The (010) surface of La6CuSe5 (C2/m) (19.1 Å film) was studied in DFT-HSE06, where its work function Φ equals 2.6 eV. Mo2 Ta3 W1(101) surface (P4/mmm, No. 123) (9.1 Å film) was studied in DFT-r2SCAN, where its work function Φ equals 3.8 eV. Cu3 Sc1 Y2(101) surface (P4/mmm, No. 123) (12.7 Å film) was studied in DFT-PBEsol, where its work function Φ equals 3.4 eV. A film, in (110) orientation, of In1 Pt1 Zn1 (about 11 Å thick, with Ga for the outermost In) was studied in DFT-PBEsol (remark: doubtful: the k-mesh, or the interpolation on it, may be too coarse), where its work function Φ equals 4.4 eV.